First-principles data

Ca3LaCo4N4 (P-42m) / DFT-r2SCAN / enthalpy of formation: -0.74 eV/atom